First-principles data

Al₂PbS₄ (I422)
functional: r2SCAN+rVV10
volume per atom: 22.9 A^3/atom